DFT results

| Formula | Symmetry | Case | Functional | Remark | Formation enthalpy [eV] |
|---|---|---|---|---|---|
| intermetallic CaRhCu4 | #216 | neutral Rh monovacancy, 24-atom cell, from the pure elements | r2SCAN+D3(BJ)-ATM | - | 1.04 |
| ordered Hf0.5Zr0.5SSe | #10 | neutral Hf monovacancy (next to 2 S and 4 Se), 24-atom cell, from the pure elements | r2SCAN+rVV10 | doubtful: it includes the strain energy of another functional's geometry | 7.87 |